First-principles data

We ran r²SCAN+rVV10 on Si0.5Mg0.27Y0.23O1.61 glass (remark: a learned potential made the glass) and found that its high-frequency dielectric constant is 2.83 and its total static dielectric constant is 9.30.

When Se0.35Te0.35Ge0.15P0.15 glass is calculated with r²SCAN+rVV10 (remark: a learned potential made the glass), the high-frequency dielectric constant is 10.0 and the total static dielectric constant is 13.6.

When amorphous Zr57Al32Nb11 oxide is calculated with r²SCAN+rVV10 (remark: a learned potential made the glass), the high-frequency dielectric constant is 4.30 and the total static dielectric constant is 20.3.

When silicon zirconium oxynitride glass (Si0.78Zr0.22O1.106N0.596) is calculated with r²SCAN+rVV10 (remark: a learned potential made the glass), the high-frequency dielectric constant is 3.36 and the total static dielectric constant is 8.33.

When amorphous Si65Y27Al8 oxide is calculated with r²SCAN+rVV10 (remark: a learned potential made the glass), the high-frequency dielectric constant is 2.67 and the total static dielectric constant is 7.20.

When amorphous Zr57Mg29La14 oxynitride with 50% N is calculated with r²SCAN+rVV10 (remark: a learned potential made the glass), the high-frequency dielectric constant is 5.65 and the total static dielectric constant is 24.5.

When SiC glass (mass density 2.86 g cm⁻³) is calculated with r²SCAN+rVV10 (remark: a learned potential made the glass), the high-frequency dielectric constant is 8.60 and the total static dielectric constant is 13.7.

We ran r²SCAN+rVV10 on Ge0.48Se0.4Si0.12 glass (remark: a learned potential made the glass) and found that its high-frequency dielectric constant is 14.6 and its total static dielectric constant is 23.6.

We ran r²SCAN+rVV10 on amorphous Si61Y39 oxynitride with 29% N (remark: a learned potential made the glass) and found that its high-frequency dielectric constant is 3.51 and its total static dielectric constant is 11.7.

We ran r²SCAN+rVV10 on SnGeOx glass (Sn:Ge = 80:20) (remark: a learned potential made the glass) and found that its high-frequency dielectric constant is 4.17 and its total static dielectric constant is 14.8.

We ran r²SCAN+rVV10 on amorphous Hf55Mg40La5 oxide (remark: a learned potential made the glass) and found that its high-frequency dielectric constant is 3.87 and its total static dielectric constant is 18.4.

We ran r²SCAN+rVV10 on zirconium strontium oxynitride glass (Zr0.53Sr0.47O1.17N0.24) (remark: a learned potential made the glass) and found that its high-frequency dielectric constant is 4.14 and its total static dielectric constant is 17.3.

We ran r²SCAN+rVV10 on amorphous Si68Al19Zr13 oxide (remark: a learned potential made the glass; the cells have voids) and found that its high-frequency dielectric constant is 2.45 and its total static dielectric constant is 5.81.

When amorphous In95Zn5 oxide is calculated with r²SCAN+rVV10 (remark: a learned potential made the glass), the high-frequency dielectric constant is 4.57 and the total static dielectric constant is 16.9.

We ran r²SCAN+rVV10 on aluminum silicon barium oxynitride glass (Al0.41Si0.32Ba0.27O1.128N0.265) (remark: a learned potential made the glass) and found that its high-frequency dielectric constant is 2.99 and its total static dielectric constant is 9.68.

When Se-Ge-Sb glass (22.2 at.% Ge and 22.2 at.% Sb, balance Se) is calculated with r²SCAN+rVV10 (remark: a learned potential made the glass), the high-frequency dielectric constant is 10.3 and the total static dielectric constant is 21.8.